At the r2SCAN, for the best-conducting or the mean polarisation level, In<sub>2</sub>NbS<sub>2</sub> (R3m, no. 160) (wavelength: 633, thickness: 10) shows a lowest plasmon energy for the most conductive or the average polarisation of 4.30 eV. According to r2SCAN, for the best-conducting or the mean polarisation, SrCuZn (Pnma, no. 62) has a lowest plasmon energy for the most conductive or the average polarisation of 7.34 eV.